{"compound": "w-aluminum nitride", "system": "O_N-Si_Al associate, charge -1, spin 1/2, about Cs symmetry, nucleus: Al with 1 O at 1.82 Å and 3 N at 1.90 to 1.98 Å, 2.87 Å from the atom with the most spin, mean of 2 alike", "method": "PBEsol on HSE06 geometries", "remark": "the isotropic part lacks core polarization", "²⁷Al Fermi contact coupling A_iso [MHz]": 76.6, "²⁷Al anisotropic hyperfine constant b (A∥ = a + 2b) [MHz]": 9.76}
{"compound": "α-alumina", "space_group": "R-3c", "system": "C_O-Cu_i associate, charge 0, spin 1/2, about C1 symmetry, nucleus: Al with 5 O at 1.84 to 2.12 Å, 1 C at 1.93 Å and 1 Cu at 2.21 Å, 2.21 Å from the atom with the most spin", "method": "DD-PBE0 on HSE06 geometries", "remark": "the isotropic part lacks core polarization", "²⁷Al Fermi contact coupling A_iso [MHz]": 21.1, "²⁷Al anisotropic hyperfine constant b (A∥ = a + 2b) [MHz]": 3.71}